1. SiGeN2O (P1), +0.75% biaxial strain in the (001) plane: DFT-HSE06 length of lattice vector a 5.325 Å, b 5.502 Å, lattice parameter c 5.680 Å, crystal density 3.880 g cm⁻³, average nearest-neighbor distance 1.704 Å, minimum first-shell coordination distance d_min of Si 1.637 Å
2. B₂AsP (P3m1), 3/3 superlattice: DFT-r2SCAN crystal density 4.178 g cm⁻³, average nearest-neighbor distance 1.995 Å, length of lattice vector a 3.297 Å, lattice parameter c 16.15 Å, average bond length from P to its 4 closest atoms 1.996 Å, average bond length from As to its 4 closest atoms 2.042 Å
3. SrMgAgZn (R3m): MACE-MPA-0 (machine-learned potential) ΔHf -0.22 eV per atom
4. GeSi₇C₂ (R3m), at a pressure of 4 GPa: HSE12s mean density of states in a window of roughly ±0.2 eV centred on EF 0.057 states/eV per atom
5. ScZrZn₄Ga₂ (P6̄m2): DFT-HSE06 mean density of states in a window of roughly ±0.2 eV centred on EF 0.372 states/eV per atom
6. LiScTe₂ (P3̄m1): GAM elastic modulus C13 11.91 GPa, elastic modulus C33 51.91 GPa, elastic modulus C44 16.79 GPa, polycrystalline Poisson's ratio ν (Hill average) 0.219, longitudinal sound velocity vl (polycrystalline) 3.489 km s⁻¹, vt (polycrystal) 2.093 km s⁻¹
7. Na₂CdSnSe₂S₂ (C2): DFT-r2SCAN ΔHf -0.93 eV per atom
8. KPtO₆I (P312): DFT (LDA) (remark: without LO-TO splitting) highest phonon wavenumber at q = 0 (without LO–TO splitting) 658 cm^-1
9. MgAl2S4 (R-3m): PBEsol+D3 ΔHf -1.32 eV per atom
10. Ti8NbVCo2 (I4/mmm), +1% biaxial strain in the (001) plane: DFT-PBEsol relative change in the (001) interplanar spacing -1.148 %
11. zinc blende GaSb (F4̄3m), under +2.4% shear between [001] and [110]: DFT-r2SCAN total energy per atom referenced to zero strain 2.252 meV/atom, tangential stress 1.043 GPa
12. L12 Mn₃Ge, (001)-plane biaxial strain: +1%: HSEsol (remark: doubtful) lowest zone-center optical phonon frequency (negative if imaginary) 152.6 cm^-1
13. SbSeCl (C2/m), (100)-plane biaxial strain: +2%: HSE06+D3 lowest zone-center optical phonon frequency (negative if imaginary) -63.55 cm^-1
14. ThCr2Si2-type ScCo₂Si₂: DFT-r2SCAN ΔHf -0.74 eV per atom
15. Ni₄Au (R3̄m), at a pressure of 6 GPa: DFT-r2SCAN calculated electronic band gap 0.00 eV
16. AgPtCuAl (Pmmm): OFR2 average volume per atom 14.2 A^3/atom
17. BaSrPt (I4mm): DFT-PBEsol average volume per atom 34.4 A^3/atom
18. NbTi2 (Fd-3m): PBEsol+SOC total magnetic moment per atom 0.50 μB/atom
19. YSc₆GaN₈ (Cmmm): evGW0@r2SCAN calculated electronic band gap 1.27 eV
20. ScZrP (P4/nmm): HSEsol+SOC mean density of states in a window of roughly ±0.2 eV centred on EF 0.694 states/eV per atom
21. CdGa2HfO6 (P-3m1): DFT (LDA) (remark: doubtful: it includes the strain energy of another functional's geometry) ΔHf -2.37 eV per atom
22. Ba₂SrNiO₄ (C2/c): SOGGA ΔHf -2.17 eV per atom
23. NbMo₂Rh (Ama2): DFT-PBEsol mean density of states in a window of roughly ±0.2 eV centred on EF 1.211 states/eV per atom, Voigt–Reuss–Hill shear modulus 100.7 GPa, modulus of elasticity (Hill average) 267.2 GPa, polycrystalline Poisson's ratio ν (Hill average) 0.327, longitudinal sound velocity vl (polycrystalline) 6.144 km s⁻¹, vt (polycrystal) 3.114 km s⁻¹
24. Y2PtCu (Fm-3m): DFT-r2SCAN mean density of states in a window of roughly ±0.2 eV centred on EF 0.585 states/eV per atom, average electron speed at the Fermi level 5.815 10⁵ m/s, Voigt–Reuss–Hill shear modulus 38.09 GPa, modulus of elasticity (Hill average) 101.2 GPa, elastic modulus C11 149.5 GPa, elastic modulus C12 72.93 GPa